diffusion of the Ti vacancy along the Σ5 (310)[001] symmetric tilt grain boundary in rock-salt TiN was studied in r2SCAN (remark: not checked against measurements), where its migration barrier (along [001]) equals 3.01 eV, its migration barrier (along [1-30]) equals 2.31 eV, its migration barrier in the easiest direction minus the bulk's equals -1.56 eV and its migration barrier in the easiest direction minus the bulk's, plus the segregation energy equals -1.88 eV. Interstitial chlorine (Cl_i) diffusion in monoclinic gallium(III) oxide (path: the lowest for long-range travel along one line, charge +1) was studied in r2SCAN (remark: not checked against measurements), where its migration barrier equals 0.28 eV.